La3Ga3Al (P-1), neutral antisite aluminum on the lanthanum sublattice (next to 2 Al, 6 Ga and 4 La), 28-atom cell, μi = μi(pure element) by r²SCAN → formation energy 1.3 eV